{"formula": "polar o-ZrO₂ with 12.5% of the cations replaced by Ce", "case": "clamped to the polar phase's (001) plane at 0% biaxial strain, in its own lowest orientation, one quasi-random Zr28Ce4O64 cell", "xc": "HSE06 on r²SCAN+rVV10 geometries", "remark": "not checked against measurements", "calculated energy gap (counting any defect levels) [eV]": 3.87}
{"formula": "the reaction ScCp2Cl* → ScCpCl* + (Cp)* on Al/Sc-terminated Al3Sc(111) precovered with 10.3 Sc per nm²", "case": "2.03 nm² cell", "xc": "RPBE//rev-vdW-DF2", "remark": "the program warned about an electronic state; an adsorbed state may be short-lived; it may split as it lands; DFT didn't follow the whole path", "activation energy from the adsorbed reactant [eV]": 0.66}
{"formula": "bare Al(111)", "case": "ordered monolayer of the phosphonic acid C6H6F9O3P (R-PO(OH)2 → RPO3H* + ½ H2, R = 1H,1H,2H,2H-perfluorohexyl), 2.42 molecules per nm², 1 per cell", "xc": "rev-vdW-DF2", "remark": "this kind of calculation missed its lab check; such changes were mostly too negative; a thicker slab binds a little more weakly", "work function change upon coating [eV]": -0.69}
{"formula": "otherwise H-terminated InN(0001)", "case": "reaction AlCl3(g) + NH2* → NH(AlCl2)* + HCl(g) (exchange with a surface group; the two bonds swap partners) at a surface In atom, H on three top atoms in four, a neighbouring In bears H, 1.30 nm² cell", "xc": "RPBE//r²SCAN+rVV10", "remark": "not checked against measurements; a higher saddle may lie on the way; other bonds change too; the saddle covers only a later part of the step; the saddle may be that of another motion; the surface rearranged as it relaxed", "activation energy referenced to an intermediate [eV]": 2.29, "apparent activation energy (TS relative to the separated reactants) [eV]": 0.40, "overall reaction barrier, maximum energy rise from any state to a subsequent state, including product desorption [eV]": 2.29}
{"formula": "amorphous In-Ga-Zn-O (In:Ga:Zn = 2:1:2)", "case": "O atom (bonded to 2 Ga and 1 Zn; 3.88 Å from the defect) at an O vacancy (charge +2; the missing O was bonded to 2 In and 1 Zn; nearest metals In at 1.7 Å, In at 2.4 Å, Zn at 2.8 Å, Ga at 3.1 Å and Zn at 3.5 Å)", "xc": "LAK on r²SCAN geometries", "remark": "such values missed their lab check; a learned potential made the glass", "C_Q (e²qQ/h) of ¹⁷O [MHz]": 3.76}
{"formula": "(0001) face of beta-Si₃N₄ carrying 6.0 NH₂ sites and 6.0 NH sites per nm²", "case": "band of the torsion of NH2 bonded to Hf (2 modes per cell) at the reacting site after the step N-H* + N-Hf(NH2)3* → (N)2Hf(NH2)2* + NH3 (earlier: HfCl4 binds at N-H and loses Cl as HCl, then NH3 replaces the grafted group's Cl with NH2, releasing HCl (three times)), 1.5 nm² cell", "xc": "r²SCAN+rVV10", "remark": "such values missed their lab check in r2SCAN+rVV10; the product may have lower forms; less sure, as it couples to atoms that were held", "lowest harmonic frequency in the band [cm^-1]": 390, "upper end of the band's harmonic frequency range [cm^-1]": 422}
{"formula": "amorphous In-Ga oxide (In:Ga = 1:2)", "case": "O atom (bonded to 3 Ga; 2.99 Å from the defect) at an O vacancy (charge 0; the missing O was bonded to 1 In and 2 Ga; nearest metals Ga at 1.7 Å, In at 1.8 Å, Ga at 2.4 Å, Ga at 3.4 Å and Ga at 3.4 Å)", "xc": "DFT-r2SCAN", "remark": "such values missed their lab check; a learned potential made the glass; it may ionize in a larger cell", "C_Q (e²qQ/h) of ¹⁷O [MHz]": 6.09, "EFG tensor asymmetry": 0.18}
{"formula": "α-cristobalite SiO2(101) with 2.4 OSiMe3 and 2.4 OH per nm²", "case": "F atom (in F3S; bonded to S; F-S 1.59 Å) of reacted SF4 (split into CH3F3S (with CH3 from the slab, with no bond to the surface) and F (on Si)), coverage 0.61 per nm²", "xc": "r²SCAN ΔSCF on r²SCAN+rVV10 geometries", "remark": "not checked against measurements; one of several forms of this termination; other products may be lower", "EB(F 1s) minus mean EB of the 4 F bonded to S in gaseous SF₄ [eV]": -1.54, "initial-state contribution to the F 1s XPS shift relative to F bonded to S in the isolated SF₄ molecule, averaged over 4 such atoms [eV]": -0.64, "screening contribution to the F 1s CLS with respect to F bonded to S in SF₄(g), averaged over 4 such reference atoms [eV]": -0.90}
{"formula": "sinoite (disilicon dinitride oxide)", "case": "Ge_Si, net spin 0 μB at charge 0 and 1 μB at charge -1", "xc": "DFT-r2SCAN", "remark": "one charge is never the lowest (negative U); from an extrapolated curve; such barriers missed their lab check, and real ones can be far lower", "classical thermal barrier for electron capture from the 1D configuration-coordinate model, starting charge state 0 [eV]": 0.34, "Marcus electron-capture barrier, q = 0 [eV]": 0.32, "Marcus-theory energy barrier to hole capture, initial charge -1 [eV]": 1.25}
{"formula": "amorphous In-Zn oxide (In:Zn = 1:5)", "case": "O atom (bonded to 4 Zn; 3.83 Å from the defect) at interstitial H (charge +1; as a hydroxyl; nearest metals Zn at 2.2 Å, Zn at 2.4 Å, Zn at 2.4 Å, Zn at 2.7 Å and In at 2.7 Å)", "xc": "HSE06 on r²SCAN geometries", "remark": "such values missed their lab check; a learned potential made the glass; includes a lasting rearrangement of the glass; the sign means little, as η is near 1", "C_Q (e²qQ/h) of ¹⁷O [MHz]": 3.09}
{"formula": "hexagonal La2O3", "sg": "P-3m1", "case": "Al on La's site next to a vacancy of La, charge -3, atom: Al with 4 O at 1.78 to 1.83 Å, part of the defect", "xc": "PBEsol ΔSCF on r²SCAN geometries", "remark": "such values missed their lab check, which had only other elements", "Al 2p binding energy minus that of aluminum substituting for lanthanum in charge state 0 [eV]": -0.44}
{"formula": "monoclinic IGZO", "sg": "P2/m", "case": "(Si_Ga + V_In) complex, with its cations ordered, on the In site with 6 O neighbours at a mean 2.19 Å, net spin 2 μB at charge 0 and 1 μB at charge -1", "xc": "DFT-r2SCAN", "remark": "one charge is never the lowest (negative U); the same atoms are lower as another defect; from an extrapolated curve; such barriers missed their lab check, and real ones can be far lower", "classical thermal barrier for electron capture from the 1D configuration-coordinate model, starting charge state 0 [eV]": 0.80, "Marcus electron-capture barrier, q = 0 [eV]": 0.88, "classical barrier to hole trapping by the defect in charge state -1, from configuration-coordinate curves [eV]": 0.02, "Marcus-theory energy barrier to hole capture, initial charge -1 [eV]": 0.02}
{"formula": "the reaction Si(CH3)2(CHCH2)* → Si(CH3)(CHCH2)* + CH3* on Al/Cu-terminated θ-CuAl2(101)", "xc": "harmonic transition-state theory on r²SCAN+rVV10//rev-vdW-DF2", "remark": "the same calculation in rev-vdW-DF2 missed its lab check on barriers; the surface itself rearranges", "log10(k_rev/s⁻¹) at 300 °C, per site at unit coverages": 6.3}
{"formula": "cubic Zn₄SeS₃", "sg": "P4̄3m", "case": "Asᵢ, an ordered alloy", "xc": "r²SCAN with HSE06 band edges", "remark": "a lower state may be missing; a further charge may be stable", "lower limit of the stable charge states [e]": -1}
{"formula": "N interstitial near the Si₄O₅N₂–Si(001) interface", "case": "1.5 Å into the Si from interface 2, bonded to 3 Si at charge +1, bonded to 2 Si at charge -1", "xc": "TASK", "remark": "one site in one model; includes a wider rearrangement of the stack; its rebonding leaves an atom further out short of a bond; the defect moves or rebonds away from this site; the same calculation in HSE06 missed its lab check", "effective electron correlation energy, U_eff, of the defect in charge state 0 [eV]": 0.08}
{"formula": "HfSiO4", "sg": "I41/amd", "case": "F on O's site next to La on Hf's site, charge -1, spin 1/2, about Cs symmetry, nucleus: Si with 4 O at 1.64 to 1.68 Å, 2.87 Å from the atom with the most spin", "xc": "DD-PBE0 on HSE06 geometries", "remark": "this charge is never the stable one; the isotropic part lacks core polarization", "isotropic HFCC of ²⁹Si [MHz]": -30.6, "axial component b of the ²⁹Si hyperfine tensor (A∥ = a + 2b) [MHz]": -8.86}
{"formula": "out-diffusion of boron at the (101̄1) face of ruthenium", "case": "1.5 B atoms/nm², from its most stable site up to 2.15 Å deep to that on the surface", "xc": "RPBE on rescaled rev-vdW-DF2 geometries", "remark": "not checked against measurements; a host atom moved far off its site", "overall activation energy (no ZPE) [eV]": 0.44}
{"formula": "undercoordinated C atom with three Si neighbours near the interface of 4H-SiC/SiO₂ on the polar faces of the 4H-SiC", "case": "0.8 Å into the 4H-SiC from interface 2, the C face, (000-1), of 4H-SiC against SiO2, total charge +1, reaction: C-H → bare C + H in a nearby bond", "xc": "HISS + transition-state theory with a kT/h prefactor", "remark": "one path at one site in one model; the products have a lower arrangement; the same calculation in HSE06 missed its lab check", "log10(k_reverse [s⁻¹]) at 125 °C, incl. ZPE": 4.7, "log10(k_reverse [s⁻¹]) at 400 °C, incl. ZPE": 8.3}
{"formula": "silicon", "case": "(Te_Si + Oᵢ) complex, net spin 1 μB at charge +1 and 0 μB at charge 0", "xc": "HISS", "remark": "depends on the cell's size", "mass-weighted atomic displacement between the relaxed +1 and 0 charge states [amu^½ Å]": 0.41, "max. atomic displacement, +1/0 [Å]": 0.04}
{"formula": "isolated slab with 6 metal-atom layers built from bulk P42/nmc Hf₀.₅Zr₀.₅O₂ in the (101) orientation", "case": "indexed on a 3.6 × 3.6 × 5.2 Å cell, Hf and Zr in alternate planes, bare, doped with 1 Ta for Hf and 1 N for O per 45 Å² cell, dopants in the second cation layer", "xc": "r²SCAN+rVV10", "remark": "not checked against measurements; the doped film is only metastable", "avg. effective CN of Ta": 6.3, "mean distance from Ta to its bonded neighbours [Å]": 2.039, "average Bader charge on the tantalum atoms [e]": 2.92, "mean cation-only coordination number of N": 4, "mean distance from N to its bonded neighbours [Å]": 2.130, "average Bader charge on the nitrogen atoms [e]": -1.62}
{"formula": "PtF₂ adsorbate on Pt(111)", "xc": "RPBE//rev-vdW-DF2", "remark": "the same calculation in rev-vdW-DF2 missed its lab check on binding energies", "free energy of adsorption with harmonic vibrational contributions at 200 °C and 10 Pa [eV]": -0.37, "free energy of adsorption with harmonic vibrational contributions at 300 °C and 10 Pa [eV]": -0.11, "free energy of adsorption with harmonic vibrational contributions at 400 °C and 10 Pa [eV]": 0.14}
{"formula": "amorphous In-Ga-Zn-O (In:Ga:Zn = 2:3:1)", "case": "O atom (bonded to 2 In and 1 Zn; 3.18 Å from the defect) at interstitial H (charge +1; as a hydroxyl; nearest metals Ga at 2.5 Å, In at 2.6 Å, In at 2.6 Å, In at 2.8 Å and Zn at 3.2 Å)", "xc": "LAK on r²SCAN geometries", "remark": "such values missed their lab check; a learned potential made the glass; includes a lasting rearrangement of the glass", "C_Q (e²qQ/h) of ¹⁷O [MHz]": 5.82}
{"formula": "SiHBr₃* dissociation to SiHBr₂* and Br* on Mo/Si-terminated t-MoSi₂(110)", "xc": "rev-vdW-DF2", "remark": "this method missed its lab check; it probably has a faster way to split; the saddle is mainly another motion than the bond's breaking; further bonds break past the saddle", "activation energy from the adsorbed reactant [eV]": 0.27, "ETS − E(gas-phase reactant) [eV]": -2.14}
{"formula": "a-InZnO (In:Zn = 5:1)", "case": "Zn atom (neighbours O at 1.85, 1.86 and 1.94 Å; H at 1.75 Å; nearest metal In at 3.08 Å; 1.75 Å from the defect) at interstitial H (charge 0; as H on metal; nearest metals Zn at 1.8 Å, In at 2.2 Å, In at 2.8 Å, In at 3.0 Å and Zn at 3.1 Å)", "xc": "LAK on r²SCAN geometries", "remark": "a learned potential made the glass; the structure isn't a minimum in HSE06; the isotropic part lacks core polarization; this form is never the stable one in HSE06", "isotropic HFCC of ⁶⁷Zn [MHz]": -58.9, "⁶⁷Zn hyperfine coupling Axx (smallest-magnitude principal value) [MHz]": -44.9, "⁶⁷Zn hyperfine principal value (intermediate in magnitude) [MHz]": -53.3, "zinc-67 principal hyperfine parameter A of largest magnitude [MHz]": -78.5}
{"formula": "BP (F-43m) with 6.25% of the P atoms replaced by Si (2.7×10²¹ cm⁻³)", "case": "periodic array of neutral dopants, at the undoped r2SCAN lattice, no spin-orbit coupling", "xc": "LAK on r²SCAN geometries", "remark": "the same calculation in HSE06 missed its lab check", "optical m* for p-type carriers [m_e]": 0.464, "plasma energy Ep without background dielectric screening [eV]": 2.82}
{"formula": "rocksalt MgO with 1 Mg replaced by Zn in a supercell of 16 formula units", "case": "stress-free, space group Im-3m", "xc": "r²SCAN+rVV10", "remark": "not checked against measurements", "Zn-site ECoN": 6, "maximum deviation of zinc from its ideal crystallographic position [Å]": 0.00, "maximum deviation of oxygen from its ideal crystallographic position [Å]": 0.03}
{"formula": "Ti₅Si₃ thermal ALD with alternating Ti(CH₃)Cl₃ and SiH₃Cl pulses, Ti(CH₃)Cl₃ first, on Ti₅Si₃(0001) with mixed Si–Ti termination", "case": "doses: 10 Pa for 2 s then 100 Pa for 10 s, with 5 s purges", "xc": "a mean-field microkinetic model on optB88-vdW//rev-vdW-DF2 (worse than guessing on published processes)", "remark": "this model missed its lab check; growth from the precursor alone may be false; the model has no sink for the precursor's carbon, so any that stays limits growth; saturation is unsure, as dense layers rebuild the surface; no growth of Ti5Si3, with solid SiC favoured; that may be false, as this functional puts deposition too far uphill", "net GPC (Si, 300 °C) [atoms/nm²]": 0.00, "net GPC (Ti, 300 °C) [atoms/nm²]": 0.00, "net GPC (Si, 400 °C) [atoms/nm²]": 0.00, "net GPC (Ti, 400 °C) [atoms/nm²]": 0.00}
{"formula": "pristine Ta(110)", "case": "Si atom (bonded to N and 3 C) of intact adsorbed SiMe3(NMe2), coverage 0.81 per nm²", "xc": "PBEsol ΔSCF on r²SCAN+rVV10 geometries", "remark": "not checked against measurements", "core-level Si 2p3/2 binding-energy shift (relative to Si bonded to N and 3 C in gaseous SiMe3(NMe2), after adding the adsorbate-free surface's work function) [eV]": 0.29}
{"formula": "gaseous V2(C8H6)(C5H5)2 (C8H6 has SMILES C1=CC2=CC=CC2=C1)", "case": "from the crystal with space group P21/c, 4 formula units per primitive cell", "xc": "rev-vdW-DF2", "remark": "the crystal's bond lengths may be wrong, to judge by measurements", "dipole moment [D]": 1.05, "mean distance between bonded vanadium and carbon atoms [Å]": 2.260, "mean V···V distance of bridged pairs [Å]": 2.502}
{"formula": "gas-phase reaction Ir(acac)(cod) + SiH₂Cl₂ → Ir(SiH₂Cl)(acac)(cod)Cl", "case": "acac: acetylacetonate, cod: 1,5-cyclooctadiene", "xc": "PBE0-D3(BJ)//ωB97X-D3(BJ)", "remark": "the same calculation in ωB97M-V missed its lab check on transition metals' reaction enthalpies", "enthalpy of reaction at 298 K [kJ/mol]": -21.8}
{"formula": "aluminum nitride", "case": "Si_Al, charge -1, Cs symmetry, atom: the defect's Si, with 3 N and 2 Al as neighbours", "xc": "PBEsol at r²SCAN's lattice", "Einstein frequency along the stiffest axis (all other atoms fixed) [cm^-1]": 511}
{"formula": "zircon-type ZrSiO₄", "case": "(F_O + V_O) complex, in its lowest form at each charge", "xc": "DFT-HSE06", "remark": "its two charges lie on unlike sites or axes; not checked against measurements", "CTL (+1/-1) referenced to the valence band edge, cell volume changed hydrostatically by -1.5% [eV]": 5.491, "CTL (+1/-1) referenced to the valence band edge, cell volume changed hydrostatically by +1.5% [eV]": 5.435, "Fermi level above EV at which the stable charge state changes between +1 and -1, with -2% biaxial strain in the (001) plane [eV]": 5.503, "Fermi level above EV at which the stable charge state changes between +1 and -1, with +2% biaxial strain in the (001) plane [eV]": 5.392, "ε(+1/-1) − E_VBM for the lowest-energy orientation under [100] uniaxial stress at -1% strain [eV]": 5.483, "ε(+1/-1) − E_VBM for the lowest-energy orientation under [100] uniaxial stress at +1% strain [eV]": 5.458}